First-principles data

At the r²SCAN level, Mn substituting for Ta in TaAl2 (Pnma) (1 in 8) shows a ΔE_sub of 0.4 eV.
According to r2SCAN+SOC, Li substituting for Ga (5-fold site) in LaZnGa3 (I4mm) (1 in 15) has a ΔE_sub of 0.5 eV.
At the r2SCAN+D3(BJ) level, Ga substituting for Sb in Au2Sb (P63/mmc) (1 in 8) shows a ΔE_sub of -0.3 eV.
According to GGA-PBEsol, the point defect Ni_Ir in CsCl-type IrAl (substituted fraction x = 1/16) (remark: doubtful) has a ΔE_sub of 0.7 eV.
According to r²SCAN, the point defect S_O (site 2 of 6) in orthorhombic MgScTaO5 (Amm2) (substituted fraction x = 1/30) (remark: doubtful: the cell isn't fully relaxed) has a ΔE_sub of 4.7 eV.
According to PET-MAD-S 1.6 (machine-learned potential), the point defect Si_P (site 2 of 2) in rhombohedral In6NP4As (R3) (substituted fraction x = 1/8) has a ΔE_sub of 1.7 eV.
At the r2SCAN+rVV10 level, the point defect Cd_Al (site 5 of 5) in tetragonal Ag3Al5 (P4mm) (substituted fraction x = 1/20) shows a ΔE_sub of 0.2 eV.
At the HSE level, Pd substituting for Au (7-fold site) in Au3Sn2Sb2 (C2/m) (1 in 12) shows a ΔE_sub of -1.0 eV.